DFT results

monoclinic In₄SbTe₃S in Cm, #8
functional: r2SCAN
DOS near EF (about ±0.2 eV): 0.238 states/eV per atom

tetragonal LuNb₂Al₄ intermetallic in I4/mmm, #139, (001) biaxial strain, ε = +1%
functional: vdW-DF2
DOS near EF (about ±0.2 eV): 0.517 states/eV per atom
total energy per atom referenced to zero strain: 2.762 meV/atom
⟨σ∥⟩ (tension positive): 2.219 GPa

orthorhombic CaScIrPt intermetallic in Amm2, #38
functional: PBEsol+SOC
remark: doubtful
DOS near EF (about ±0.2 eV): 0.428 states/eV per atom

tetragonal CaIr₂In₂ intermetallic in I4/mmm, #139, uniaxially strained by +3% along [001], zero transverse strain
functional: r2SCAN
DOS near EF (about ±0.2 eV): 0.439 states/eV per atom
longitudinal stress in uniaxial tension (+) or compression (−): 5.104 GPa

hexagonal Pd₂Pb intermetallic in P6₃/mmc, #194, (0001) biaxial strain, ε = -1%
functional: r2SCAN
remark: doubtful: the average over energy may be far from the value at the Fermi level itself, and can even change the other way
DOS near EF (about ±0.2 eV): 0.476 states/eV per atom

hexagonal AgCu₅ intermetallic in P6̄2m, #189
functional: BLYP
DOS near EF (about ±0.2 eV): 0.306 states/eV per atom
Hill-averaged shear modulus GH: 32.65 GPa
isotropic Young's modulus in the Voigt–Reuss–Hill (VRH) scheme: 90.00 GPa
stiffness matrix element C11: 160.7 GPa
stiffness matrix element C12: 110.0 GPa
stiffness matrix element C13: 91.08 GPa

tetragonal TiPd₂ intermetallic in I4/mmm, #139, 10 GPa
functional: AM05
DOS near EF (about ±0.2 eV): 0.654 states/eV per atom
avg. Fermi velocity vF: 3.459 10⁵ m/s

tetragonal calcium iridium zinc silicide Ca₂Ir₄ZnSi₃ in P4̄m2, #115
functional: BLYP
DOS near EF (about ±0.2 eV): 0.316 states/eV per atom

trigonal Co₈NiAg intermetallic in P3m1, #156, (112̄0) biaxial strain, ε = +1%
functional: r2SCAN
DOS near EF (about ±0.2 eV): 0.612 states/eV per atom
spin polarisation of the electronic states near the Fermi level: -58.05 %
largest single-site spin moment (m_max): 1.866 μB

trigonal IrAgCu₂Al₄ intermetallic in P3m1, #156, +1.6% uniaxial deformation along [0001]
functional: HSEsol
DOS near EF (about ±0.2 eV): 0.188 states/eV per atom

Nb5C4N in R-3m, at 2.5 GPa
functional: HSE06
DOS near EF (about ±0.2 eV): 0.349 states/eV per atom

NiAs-type vanadium(II) sulfide, 2.5 GPa
functional: AM05
DOS near EF (about ±0.2 eV): 0.692 states/eV per atom
avg. Fermi velocity vF: 3.888 10⁵ m/s

Au6InGe in I4/mmm
functional: vdW-DF-cx
DOS near EF (about ±0.2 eV): 0.314 states/eV per atom

tetragonal KZn₄Bi₃ intermetallic in P4/mmm, #123
functional: PBEsol
DOS near EF (about ±0.2 eV): 0.189 states/eV per atom

trigonal Pt₂Ni₃Pb₄ intermetallic in P3m1, #156, 6 GPa
functional: PBEsol
DOS near EF (about ±0.2 eV): 0.492 states/eV per atom

monoclinic InAl₃N₃Sb in Cm, #8
functional: OFR2
DOS near EF (about ±0.2 eV): 0.232 states/eV per atom

IrCoCu2Al6 in P3m1, +6.75% shear strain between [0001] and [1-100]
functional: mBEEF
DOS near EF (about ±0.2 eV): 0.255 states/eV per atom

rhombohedral titanium indium aluminum oxide TiIn₂AlO₆ in R3, #146, (0001) biaxial strain, ε = +2%
functional: r2SCAN-L
DOS near EF (about ±0.2 eV): 0.429 states/eV per atom
spin polarisation of the electronic states near the Fermi level: 91.34 %
largest single-site spin moment (m_max): 0.708 μB

monoclinic BaSbAs in P2₁/m, #11
functional: TM
remark: doubtful
DOS near EF (about ±0.2 eV): 0.317 states/eV per atom

trigonal Ti₂ZrSe₅Te in P3m1, #156, biaxially strained by +3% in the (0001) plane, cell otherwise fixed
functional: r2SCAN
remark: doubtful: the average over energy may be far from the value at the Fermi level itself, and can even change the other way
DOS near EF (about ±0.2 eV): 0.221 states/eV per atom

orthorhombic Mg₅Zn intermetallic in Amm2, #38
functional: LDA
DOS near EF (about ±0.2 eV): 0.359 states/eV per atom

Sc3ZnC in Cmcm, on the lattice of Sc3ZnO
functional: PBEsol
DOS near EF (about ±0.2 eV): 1.149 states/eV per atom

tetragonal CaPt₂Au₄ intermetallic in I4/mmm, #139, +2.4% uniaxial deformation along [110]
functional: LDA
DOS near EF (about ±0.2 eV): 0.412 states/eV per atom

tetragonal Fe₂NiAl₃ intermetallic in P4/mmm, #123, in the Fe₂IrAl₃ lattice
functional: r2SCAN
DOS near EF (about ±0.2 eV): 0.766 states/eV per atom
spin polarisation of the electronic states near the Fermi level: -51.08 %
largest single-site spin moment (m_max): 2.093 μB

AlB2-type tantalum diboride in P6/mmm, #191, -0.5% uniaxial deformation along [0001]
functional: LDA
DOS near EF (about ±0.2 eV): 0.326 states/eV per atom
avg. Fermi velocity vF: 8.885 10⁵ m/s

IrCoAl2 in P4/mmm
functional: WC
DOS near EF (about ±0.2 eV): 0.320 states/eV per atom
avg. Fermi velocity vF: 3.899 10⁵ m/s
spin polarisation of the electronic states near the Fermi level: 14.77 %
largest single-site spin moment (m_max): 0.258 μB

cubic Nb₆AlSn intermetallic in Pm3̄, #200
functional: mBEEF
DOS near EF (about ±0.2 eV): 1.335 states/eV per atom

tetragonal ordered In₀.₇₅Ga₀.₂₅As₀.₇₅P₀.₂₅ in P4/mmm, #123, (001) biaxial strain, ε = -2.4%
functional: SCAN
DOS near EF (about ±0.2 eV): 0.492 states/eV per atom

tetragonal MoCu₂ intermetallic in I4/mmm, #139
functional: HSEsol
DOS near EF (about ±0.2 eV): 0.525 states/eV per atom
avg. Fermi velocity vF: 6.405 10⁵ m/s
Hill-averaged shear modulus GH: 70.11 GPa
isotropic Young's modulus in the Voigt–Reuss–Hill (VRH) scheme: 188.3 GPa
stiffness matrix element C11: 309.5 GPa
stiffness matrix element C12: 141.9 GPa

cubic AuS (gold monosulfide) in Fm3̄m, #225
functional: vdW-DF3-opt2
DOS near EF (about ±0.2 eV): 0.462 states/eV per atom
avg. Fermi velocity vF: 9.971 10⁵ m/s
relative energy E_rel (reference: P21/c structure): 158.6 meV/atom

rhombohedral Sc₂Ru₃Co intermetallic in R3̄m, #166
functional: PBEsol+SOC
DOS near EF (about ±0.2 eV): 0.917 states/eV per atom
largest single-site spin moment (m_max): 0.573 μB
largest single-atom μ_orb (magnitude): 0.065 μB

AgCu2In5 in Cm
functional: PBEsol
remark: doubtful: the k-mesh, or the interpolation on it, may be too coarse
DOS near EF (about ±0.2 eV): 0.321 states/eV per atom